compound	symmetry	functional	remark	energy of mixing from KNbO3 and KTaO3 in the Amm2 structure [meV/atom]
K2TaNbO6	Imm2	SOGGA11-X	doubtful: it includes the strain energy of another functional's geometry	3.732